Within r²SCAN, O_i in a-In₂O₃ (charge -1, with O bonded to In at 2.11 Å, In at 2.21 Å, In at 2.39 Å, In at 2.49 Å) (remark: a learned potential made the glass) is found to have a Bader charge of that O of -1.06 e. the gas-phase protolysis MoO2Br2 + (CH3)3CNH2 → MoO2((CH3)3CNH)Br + HBr was studied in ωB97X-D3(BJ), where its Mo-N distance (new bond in the first product) equals 1.90 Å, its Mo-N Mayer bond order (new bond in the first product) equals 1.09, its Hirshfeld charge on the Mo in the first product equals 0.85 e, its H-Br distance (new bond in the second product) equals 1.42 Å and its H-Br Mayer bond order (new bond in the second product) equals 0.99. Within scalar-relativistic r2SCAN, an isolated pair of neutral Pt and Pb atoms (lowest electronic state found) is found to have a highest occupied orbital energy (1 Å apart) of -6.06 eV, a highest occupied orbital energy (1.1 Å apart) of -6.04 eV, a highest occupied orbital energy (1.2 Å apart) of -5.43 eV, a highest occupied orbital energy (1.3 Å apart) of -4.85 eV, a highest occupied orbital energy (1.4 Å apart) of -4.31 eV and a highest occupied orbital energy (1.5 Å apart) of -4.00 eV. the gas-phase dissociation MnCl3⁺ (rearranged) → MnCl2⁺ + Cl was studied in ωB97M-V//ωB97X-D3(BJ) (remark: not checked against measurements), where its dissociation energy at 0 K equals 2.09 eV.